Calculated properties

Crystal & Space group & Theory & Result \\
\hline
C14H13NO6 & No. 2 & r²SCAN+rVV10 & average volume per atom 8.8 Å³/atom \\
AsSn2Ti6 & No. 189 & r²SCAN & reflectance at 450 nm 50 %; reflectance at 550 nm 45 %; reflectance at 633 nm 51 %; reflectance at 650 nm 54 % \\
C5H3N3O5 & No. 33 & r²SCAN+rVV10 & hole eff. mass (c direction) 1.7 m_e; m_h* (∥ b) 14 m_e \\
CrRu5V6 & No. 71 & r²SCAN & average volume per atom 13.3 Å³/atom \\
La4Ni3Rh & No. 25 & r²SCAN & partial DOS of La 5d states at E_F per eV and La atom 0.78; partial DOS of La 4f states at E_F per eV and La atom 0.073; partial DOS of Ni 3d states at E_F per eV and Ni atom 0.29; partial DOS of Rh 4d states at E_F per eV and Rh atom 0.21 \\
BaCu3Si2 & No. 12 & r²SCAN & average Bader volume of Ba 27.6 Å3; average Bader volume of Cu 15.3 Å3; average Bader volume of Si 20.0 Å3 \\
AgBaGeNaS4 & No. 82 & r²SCAN & modulus of rigidity 17.8 GPa; Young's modulus 47.0 GPa; transverse contraction ratio 0.32; crystallographic density D_x 3.99 g/cm^3; bulk modulus 41.8 GPa; universal elastic anisotropy index 0.23 \\
Br4Li2Sn & No. 12 & r²SCAN+rVV10 & average volume per atom 27.4 Å³/atom \\
Na2O5S2 & No. 14 & r²SCAN shifted to the HSE06 gap & principal refractive index at 589 nm (22° from a) 1.57; refractive index n_b at 589 nm 1.66; refractive index (589 nm, 41° from c) 1.78 \\
Ru4RhPt & C2/m & r²SCAN & reflectance at 450 nm 78 %; reflectance at 550 nm 78 %; reflectance at 633 nm 78 %; reflectance at 650 nm 78 % \\
IrLa2MgSr & No. 123 & r²SCAN & density of electronic states at ε_F 0.52 per eV per atom \\
BaFe2Ga3 & No. 63 & r²SCAN & density of electronic states at ε_F 0.55 per eV per atom \\